Simulation summary

* tetragonal RuMnO4 in I41/a, element: Ru: PBEsol+U+V (U and V by linear response) maximum local magnetic moment (PBEsol+U+V) 2.80 μB
* trigonal nickel(II) pyrophosphate in P-31m, element: Ni: PBEsol+U+V (U and V by linear response) maximum local magnetic moment (PBEsol+U+V) 1.73 μB
* rhombohedral FeCa4O5 in R-3m, element: Fe: PBEsol+U+V (U and V by linear response) maximum local magnetic moment (PBEsol+U+V) 3.54 μB
* NiTiO2F2 in I41md, element: Ni: PBEsol+U+V (U and V by linear response) maximum local magnetic moment (PBEsol+U+V) 1.72 μB
* CoSiO3 in R-3: PBEsol+U+V (U and V by linear response) maximum local magnetic moment (PBEsol+U+V) 2.57 μB
* NiO(OH) in Cm, element: Ni: PBEsol+U+V (U and V by linear response) maximum local magnetic moment (PBEsol+U+V) 1.19 μB
* rhombohedral CrAl3O6 in R3: PBEsol+U+V (U and V by linear response) maximum local magnetic moment (PBEsol+U+V) 2.47 μB
* monoclinic FeS2O6F2 in C2: PBEsol+U+V (U and V by linear response) maximum local magnetic moment (PBEsol+U+V) 3.49 μB
* Nb2O3I4 in P21/m, element: Nb: PBEsol+U+V (U and V by linear response) maximum local magnetic moment (PBEsol+U+V) 0.00 μB
* monoclinic MoY2Li2O5 in C2/c, element: Mo: PBEsol+U+V (U and V by linear response) maximum local magnetic moment (PBEsol+U+V) 2.18 μB
* monoclinic NbTeI3 in P2/c, element: Nb: PBEsol+U+V (U and V by linear response) maximum local magnetic moment (PBEsol+U+V) 0.00 μB
* tetragonal Co2PO4F in I41/amd, element: Co: PBEsol+U+V (U and V by linear response) maximum local magnetic moment (PBEsol+U+V) 2.63 μB
* Mn3O4 in R-3m, element: Mn: PBEsol+U+V (U and V by linear response) maximum local magnetic moment (PBEsol+U+V) 4.24 μB
* tetragonal CrNi2O5 in I41/amd, element: Ni: PBEsol+U+V (U and V by linear response) maximum local magnetic moment (PBEsol+U+V) 1.66 μB
* TiTcO4 in Cmmm, element: Tc: PBEsol+U+V (U and V by linear response) maximum local magnetic moment (PBEsol+U+V) 1.70 μB
* tetragonal potassium pentafluoromanganate(III) in P4/mmm, element: Mn: PBEsol+U+V (U and V by linear response) maximum local magnetic moment (PBEsol+U+V) 3.23 μB